Computed values

## AsCdPSn [P1], V_P^× defect, 32-atom cell
r²SCAN results
mean outward shift of the defect site's first shell of neighbours: 0.048 Å
largest shift of a host atom: 0.455 Å

## In6NAs5 [P3m1], neutral In-on-As antisite (site 5 of 5), 36-atom cell
r²SCAN results
mean outward shift of the defect site's first shell of neighbours: 0.118 Å
largest shift of a host atom: 0.269 Å

## CaLaRh2 [P4/mmm], V_La^× defect, 32-atom cell
r²SCAN results
mean outward shift of the defect site's first shell of neighbours: -0.009 Å
largest shift of a host atom: 0.295 Å

## HfScZn2 [P4/mmm], V_Sc^× defect, 32-atom cell
r²SCAN results
mean outward shift of the defect site's first shell of neighbours: -0.066 Å
largest shift of a host atom: 0.071 Å

## NbTi2Zn [I4/mmm], V_Ti^× defect, 36-atom cell
r²SCAN results
mean outward shift of the defect site's first shell of neighbours: -0.065 Å
largest shift of a host atom: 0.351 Å

## As3Ga8Sb5 [Amm2], Ga_As^× defect (site 2 of 2), 32-atom cell
r²SCAN results
mean outward shift of the defect site's first shell of neighbours: -0.028 Å
largest shift of a host atom: 0.065 Å

## AlGa5InSb7 [Cm], V_Ga^× defect (site 5 of 5), 42-atom cell
PBEsol results
mean outward shift of the defect site's first shell of neighbours: -0.334 Å
largest shift of a host atom: 0.389 Å

## La4GeAsS2 [P2/m], neutral Ge-on-As antisite, 32-atom cell
r²SCAN results
mean outward shift of the defect site's first shell of neighbours: -0.010 Å
largest shift of a host atom: 0.017 Å

## Sc2Te3 [Immm], neutral Sc vacancy, 45-atom cell
PBEsol results
mean outward shift of the defect site's first shell of neighbours: -0.075 Å
largest shift of a host atom: 0.212 Å

## AlAsIn7P7 [Pm], V_P^× defect (site 6 of 7), 32-atom cell
r²SCAN results
mean outward shift of the defect site's first shell of neighbours: -0.150 Å
largest shift of a host atom: 0.465 Å

## Hf4S9TeZr [P3m1], V_S^× defect (site 8 of 9), 45-atom cell
r2SCAN+D3(BJ) results
mean outward shift of the defect site's first shell of neighbours: 0.331 Å
largest shift of a host atom: 0.349 Å

## ZnO [P3m1], neutral O vacancy (site 2 of 5), 30-atom cell
r²SCAN results
mean outward shift of the defect site's first shell of neighbours: -0.196 Å
largest shift of a host atom: 0.277 Å

## PdTe2Zr6 [P31m], Pd_Zr^× defect (12-fold site), 27-atom cell
r²SCAN results
mean outward shift of the defect site's first shell of neighbours: -0.026 Å
largest shift of a host atom: 0.088 Å

## RbKCd2As2 [P-3m1], neutral K-on-Rb antisite, 24-atom cell
r²SCAN results
mean outward shift of the defect site's first shell of neighbours: -0.026 Å
largest shift of a host atom: 0.039 Å

## CoFe3Li4O8 [C2/m], Li_Fe^× defect (site 2 of 2), 32-atom cell
PBEsol results
mean outward shift of the defect site's first shell of neighbours: 0.003 Å
largest shift of a host atom: 0.142 Å

## La2Ni3Zn5 [P-4m2], neutral Ni vacancy (5-fold site), 30-atom cell
r²SCAN results
mean outward shift of the defect site's first shell of neighbours: -0.081 Å
largest shift of a host atom: 0.364 Å

## Mg3AlB8 [P6/mmm], neutral Al-on-Mg antisite (site 1 of 2), 48-atom cell
r²SCAN results
mean outward shift of the defect site's first shell of neighbours: -0.036 Å
largest shift of a host atom: 0.044 Å

## Ti4CrCN4 [R-3m], neutral Ti-on-Cr antisite, 40-atom cell
r²SCAN results
mean outward shift of the defect site's first shell of neighbours: 0.023 Å
largest shift of a host atom: 0.031 Å

## As2Ga2InP [P3m1], V_In^× defect (site 1 of 2), 36-atom cell
r²SCAN results
mean outward shift of the defect site's first shell of neighbours: -0.422 Å
largest shift of a host atom: 0.450 Å

## Hf6TiC5N2 [Cm], neutral N vacancy (next to 6 Hf), 42-atom cell
r²SCAN results
mean outward shift of the defect site's first shell of neighbours: 0.073 Å
largest shift of a host atom: 0.086 Å

## AgIn2NaTe4 [I-4], Na_Ag^× defect, 32-atom cell
r²SCAN results
mean outward shift of the defect site's first shell of neighbours: 0.153 Å
largest shift of a host atom: 0.160 Å

## SiTe4Tl2Zn [I-42m], V_Zn^× defect, 32-atom cell
r²SCAN results
mean outward shift of the defect site's first shell of neighbours: 0.133 Å
largest shift of a host atom: 0.278 Å

## HfPd9Sn2 [P4/mmm], Hf_Pd^× defect (site 1 of 4), 24-atom cell
r²SCAN results
mean outward shift of the defect site's first shell of neighbours: 0.016 Å
largest shift of a host atom: 0.036 Å

## S3Sn2Te [P1], V_S^× defect (site 2 of 6), 24-atom cell
r2SCAN+D3(BJ) results
mean outward shift of the defect site's first shell of neighbours: 0.043 Å
largest shift of a host atom: 0.631 Å

## Cu2MoSe4 [I-42m], V_Mo^× defect, 35-atom cell
r2SCAN+rVV10 results
mean outward shift of the defect site's first shell of neighbours: -0.481 Å
largest shift of a host atom: 0.733 Å

## Ga4Pd4Y3 [C2/m], V_Pd^× defect (6-fold site), 33-atom cell
r²SCAN results
mean outward shift of the defect site's first shell of neighbours: -0.103 Å
largest shift of a host atom: 0.189 Å

## AgIn3Ti12 [P4/mmm], Ag_In^× defect (site 2 of 2), 32-atom cell
r²SCAN results
mean outward shift of the defect site's first shell of neighbours: -0.013 Å
largest shift of a host atom: 0.033 Å

## Ni2CuSn [P4/mmm], neutral Cu-on-Sn antisite, 32-atom cell
r²SCAN results
mean outward shift of the defect site's first shell of neighbours: -0.059 Å
largest shift of a host atom: 0.088 Å

## N3NbTiW [P3m1], Nb_W^× defect, 24-atom cell
r²SCAN results
mean outward shift of the defect site's first shell of neighbours: 0.024 Å
largest shift of a host atom: 0.025 Å

## Pt5RhZn6 [P2/m], V_Zn^× defect (next to 7 Pt, 1 Rh and 4 Zn), 24-atom cell
r²SCAN results
mean outward shift of the defect site's first shell of neighbours: -0.028 Å
largest shift of a host atom: 0.077 Å

## Ru3NiAl6 [Amm2], neutral Ru vacancy (next to 9 Al, 1 Ni and 4 Ru), 30-atom cell
r²SCAN results
mean outward shift of the defect site's first shell of neighbours: -0.035 Å
largest shift of a host atom: 0.205 Å

## Al2Cu5Ni [P4/mmm], Ni_Cu^× defect (next to 4 Al, 6 Cu and 2 Ni), 32-atom cell
r²SCAN results
mean outward shift of the defect site's first shell of neighbours: -0.014 Å
largest shift of a host atom: 0.064 Å